Calculated properties

At the rev-vdW-DF2 level, the decomposition of chemisorbed or physisorbed SiF3CH3 to surface-bound SiF2CH3 and F on Si/Ti-terminated Ti5Si3(0001) (remark: the program warned about an electronic state) shows a Si-F distance in the transition state (breaking bond) of 2.14 Å, a magnitude of the transition state's imaginary frequency (rigid slab) of 95 cm-1, a net Bader charge on the adsorbate in the transition state of -1.23 e and a zero-point correction to the forward barrier of -0.01 eV.